{"formula": "gaseous NbF5(NMe3)⁻", "case": "doublet, anion of: pentafluoro(trimethylamine)niobium", "xc": "ωB97X-D3(BJ)", "largest ∠F–Nb–N [deg]": 175}